First-principles data

- SrCaSn (Pnma): r2SCAN+rVV10, averaged at 300 K avg. mh* 0.55 m_e
- Ga2Si2O7 (C2/m): a calculation of effective masses (r2SCAN on HSE06's structure, without spin-orbit coupling) minimum eigenvalue of the hole effective-mass tensor 1.72 m_e, mh* along the heaviest direction 7.39 m_e, separation ΔE between the top valence band and the next lower band at the hole band edge 0.38 eV, minimum energy separation to the next conduction band for states near the CBM 2.91 eV, minimum splitting between the top two valence bands near the VBM 0.00 eV
- half-Heusler LiAuSb: r²SCAN lowest plasma energy Ep over electric-field directions 6.33 eV, α_sol (flat surface) 35 %, plasmonic figure of merit −ε′/ε″ at 633 nm 1.98, optical reflectance for 633 nm light 74 %, daylight transmittance at a film thickness of 10 nm 74 %
- scandium nickel borocarbide (I4/mmm): phonons alone in PBEsol, at 300 K electron mean free path λ (300 K) 2.7 nm
- hydrogen cyanide (Imm2): r2SCAN+D4 atomic volume 13.0 Å³ per atom
- Ir3Pd3Pt4H2 (P-4m2): r²SCAN average C_abs/V of a small sphere in water (λ = 700–1350 nm) 1.8 μm² per μm³, average C_abs/V of a small sphere in water (λ = 400–700 nm) 11.1 μm² per μm³
- YPdPt2 (P4/mmm): r²SCAN atomic volume 17.2 Å³ per atom
- YAgO2 (P6_3/mmc): a calculation of effective masses (r2SCAN on HSE06's structure, without spin-orbit coupling) energy separation between the VBM and the opposite-spin valence band edge 0.00 eV
- rubidium dibromoiodide (Pnma): DD-r2SCANH with spin-orbit coupling calculated band gap 3.79 eV
- BiTe2 (P-3m1): r2SCAN, from the optical spectrum conduction-electron plasma energy 7.19 eV
- Rb2LiAlH6 (Fm-3m): r2SCAN+rVV10 ΔHf -0.35 eV/atom
- Pb3Te2Br2 (C2/m): r2SCAN+rVV10 calculated band gap 1.37 eV
- Cs2PtP2 (I4/mmm): r²SCAN ΔHf -0.58 eV/atom
- Li5AgAs2 (I-42d): HSE atomic volume 14.7 Å³ per atom
- CsKO (C2/m): vdW-DF3-opt2 atomic volume 28.8 Å³ per atom
- SbB5As4O20 (I-4): r2SCAN, static, by perturbation theory powder-averaged static SHG coefficient 3.14 pm/V, static SHG d_max (parallel polarizations) 4.29 pm/V